Computed values

## amorphous SiO2 surface carrying 4.1 × 10¹⁴ OH/cm², band of the Si-O stretch of OH bonded to Si (the higher in wavenumber of 2 such; one mode per cell) at the reacting site before the step O-H* + O-HfI3* → (O)2HfI2* + HI (earlier: HfI4 binds at O-H and loses I as HI), simulation cell of 1.5 nm²
r2SCAN+rVV10 results
remark: one small patch, and a learned potential made the glass
average bond length for the stretching mode: 1.591 angstrom
k∥ (Cartesian, interatomic, along the bond): 32.4 eV/Å²
portion of the band attributable to the stated motion: 70 %

## hydroxylated monoclinic HfO2(-111), with 2.3 terminal OH and 2.3 bridging OH per nm², band of the Al-O stretch of OH bonded to Al and Hf (mixed with the bend of OH bonded to Al and Hf; one mode per cell) at the reacting site after the step O-H* + AlMe3 → O-AlMe2* + CH4, 1.3 nm² cell
r2SCAN+rVV10 results
remark: the product may have lower forms
average bond length for the stretching mode: 1.844 angstrom
k∥ (Cartesian, interatomic, along the bond): 8.9 eV/Å²
portion of the band attributable to the stated motion: 50 %

## amorphous InGaZnO4 surface carrying 6.9 × 10¹⁴ OH/cm², band of the C-C stretch of CH3 bonded to C (mixed with the rock of CH3 bonded to C; the higher in wavenumber of 2 such; one mode per cell) at the reacting site after the step O-AlMe(OiPr)* + H2O → O-Al(OH)(OiPr)* + CH4 (earlier: AlMe2(OiPr) monomer binds at O-H and loses Me as CH4), simulation cell of 1.2 nm²
PBEsol results
remark: one small patch, and a learned potential made the glass; the product may have lower forms
average bond length for the stretching mode: 1.514 angstrom

## uncovered (110) face of tungsten, band of the symmetric W-O stretch of O bonded to C and two W (one mode per cell) at the reacting site after the step Ru(dmbd)(CO)3 → Ru(dmbd)(CO)2* + CO* (dmbd = 2,3-dimethylbutadiene), simulation cell of 1.1 nm²
PBEsol results
remark: the product may have lower forms
average bond length for the stretching mode: 2.146 angstrom

## β-Si3N4(0001) with 6.0 NH2 and 6.0 NH per nm², band of the Si-N stretch of NH2 bonded to Si (mixed with the motion of the slab's own bonds; the higher in wavenumber of 2 such; 2 modes per cell) at the reacting site after the step Ru(chd)(CO)3 → Ru(chd)(CO)2* + CO (chd = 1,3-cyclohexadiene), 1.5 nm² cell
r2SCAN+rVV10 results
remark: the product may have lower forms
average bond length for the stretching mode: 1.712 angstrom
k∥ (Cartesian, interatomic, along the bond): 21.9 eV/Å²
portion of the band attributable to the stated motion: 69 %

## clean Si(001)-2×1, band of the O-H stretch of OH bonded to Ge (one mode per cell) at the reacting site after the step H2O(g) → OH* + H* (at neighbouring atoms of two dimers in one row (bare Ge and bare Ge)), 2.4 nm² cell
r2SCAN+rVV10 results
remark: the product may have lower forms
average bond length for the stretching mode: 0.964 angstrom
k∥ (Cartesian, interatomic, along the bond): 49.5 eV/Å²

## uncovered (0001) face of ruthenium, band of the C-C stretch of CH3 bonded to C (the lower in wavenumber of 2 such; one mode per cell) at the reacting site after the step AlMe2(OiPr) → AlMe(OiPr)* + Me*, simulation cell of 1.0 nm²
PBEsol results
remark: the product may have lower forms
average bond length for the stretching mode: 1.514 angstrom

## clean h-La2O3(0001) surface, band of the antisymmetric C-H stretch of CH3 bonded to N (the higher in wavenumber of 2 such; one mode per cell) at the reacting site after the step SiMe3(NMe2) → SiMe3* + NMe2*, simulation cell of 1.2 nm²
r2SCAN+rVV10 results
remark: the product may have lower forms
average bond length for the stretching mode: 1.097 angstrom
k∥ (Cartesian, interatomic, along the bond): 28.1 eV/Å²

## uncovered (110) face of molybdenum, band of the Si-Cl stretch of Cl bonded to Si (mixed with the symmetric Mo-Si stretch of Si bonded to Cl and three Mo; one mode per cell) at the reacting site after the step SiH2Cl2 → SiH2Cl* + Cl*, simulation cell of 1.1 nm²
PBEsol results
remark: the product may have lower forms
average bond length for the stretching mode: 2.060 angstrom

## OH/H-terminated AlN(10-10) (one OH on each surface Al, one H on each surface N), band of the O-H stretch of weakly hydrogen-bonded OH bonded to Al (one mode per cell) at the reacting site after the step O-H* + MoO2Cl2 → O-MoO2Cl* + HCl, simulation cell of 0.9 nm²
rev-vdW-DF2 results
remark: the product may have lower forms
average bond length for the stretching mode: 0.975 angstrom